Simulation summary

* amorphous Si59Ta30La11 oxide: r2SCAN meta-GGA (remark: a learned potential made the glass) theoretical E_gap (incl. tail states) 3.96 eV
* Te30Se27Sb26In17 glass: r2SCAN meta-GGA (remark: a learned potential made the glass) dielectric constant κ (static) 28.1
* amorphous Sb25Ga15Te60: HSE06 hybrid DFT (remark: a learned potential made the glass) theoretical E_gap (excl. tail states) 1.42 eV
* amorphous Si63Al30Y7 oxide: HSE06 hybrid DFT (remark: a learned potential made the glass) theoretical E_gap (incl. tail states) 5.83 eV
* amorphous B60Mg22Zr18 oxide: r2SCAN with HSE06's shift (remark: a learned potential made the glass) theoretical optical band gap E_g from the Tauc plot 5.74 eV, n at 633 nm 1.709
* Al2O3-La2O3-SiO2 glass (36.4 mol% La2O3 and 18.2 mol% SiO2, balance Al2O3): r2SCAN meta-GGA (remark: a learned potential made the glass) theoretical E_gap (incl. tail states) 4.24 eV
* In2O3/ZnO/Ga2O3-doped SnO2 glass (6.1 mol% In2O3, 5.5 mol% ZnO and 4.4 mol% Ga2O3): r2SCAN+rVV10 (remark: a learned potential made the glass) mass density 6.488 g/cm3, E 129 GPa, average cation coordination 5.70, average bond distance 2.063 Å, formation energy per atom -1.76 eV atom⁻¹
* amorphous Cu51N39Si10: r2SCAN meta-GGA (remark: a learned potential made the glass) mass density 5.576 g/cm3, mean number of nearest neighbours 7.79, average bond distance 2.411 Å, formation energy per atom 0.121 eV atom⁻¹
* HfO2-SiO2-ZrO2 glass (30 mol% SiO2 and 11 mol% ZrO2, balance HfO2): r2SCAN with HSE06's shift (remark: a learned potential made the glass) theoretical optical band gap E_g from the Tauc plot 5.67 eV, n at 633 nm 1.910
* non-crystalline Co57Zr17Ta14Mo12: r2SCAN meta-GGA (remark: a learned potential made the glass) mass density 10.02 g/cm3, mean number of nearest neighbours 12.4, average bond distance 2.731 Å, formation energy per atom 0.0341 eV atom⁻¹
* Se73Ge16Sb11 glass: r2SCAN+rVV10 (remark: a learned potential made the glass) mass density 4.559 g/cm3, E 16.1 GPa, mean number of nearest neighbours 2.45, average bond distance 2.448 Å, formation energy per atom -0.134 eV atom⁻¹
* Al2O3-SiO2-HfO2 glass (30.3 mol% SiO2 and 18.2 mol% HfO2, balance Al2O3): r2SCAN with HSE06's shift (remark: a learned potential made the glass) theoretical optical band gap E_g from the Tauc plot 6.11 eV, n at 633 nm 1.697
* Ta2O5-HfO2-SiO2-ZrO2 glass (27.5 mol% HfO2, 17.4 mol% SiO2 and 10.1 mol% ZrO2, balance Ta2O5): r2SCAN meta-GGA (remark: a learned potential made the glass) dielectric constant κ (static) 15.6
* Se38Te27Ge24Sn11 glass: r2SCAN+rVV10 (remark: a learned potential made the glass) mass density 5.052 g/cm3, E 21.2 GPa, mean number of nearest neighbours 2.71, average bond distance 2.596 Å, formation energy per atom -0.139 eV atom⁻¹
* Si0.78Zr0.22O2 glass: r2SCAN meta-GGA (remark: a learned potential made the glass) dielectric constant κ (static) 5.60
* Se59Ge27Te14 glass: r2SCAN+rVV10 (remark: a learned potential made the glass) mass density 4.433 g/cm3, E 16.6 GPa, mean number of nearest neighbours 2.54, average bond distance 2.425 Å, formation energy per atom -0.141 eV atom⁻¹
* S64Sb16As14Ge6 glass: r2SCAN with HSE06's shift (remark: a learned potential made the glass; this method failed a lab check: Tauc gap, between like materials) theoretical optical band gap E_g from the Tauc plot 2.19 eV
* Al0.65Si0.35O1.26N0.28 glass: r2SCAN meta-GGA (remark: a learned potential made the glass) dielectric constant κ (static) 8.04
* amorphous Si93Ti7 oxynitride with 23% N: a learned potential mass density 2.503 g/cm3, atomic density 73.44 atoms/nm³, mean coordination of the cations 4.031
* amorphous As40Te60: r2SCAN+D3 (remark: a learned potential made the glass) formation energy per atom 0.112 eV atom⁻¹
* S56Ge27Te17 glass: r2SCAN with HSE06's shift (remark: a learned potential made the glass; this method failed a lab check: Tauc gap, between like materials) theoretical optical band gap E_g from the Tauc plot 1.47 eV
* Si0.66Al0.22Ca0.12O0.85N0.61 glass: r2SCAN meta-GGA (remark: a learned potential made the glass) dielectric constant κ (static) 8.67
* SiO2-GeO2-Nb2O5 glass (27.5 mol% GeO2 and 5.8 mol% Nb2O5, balance SiO2): r2SCAN meta-GGA (remark: a learned potential made the glass) dielectric constant κ (static) 4.81
* Se64Sb20Si16 glass: r2SCAN meta-GGA (remark: a learned potential made the glass) dielectric constant κ (static) 14.7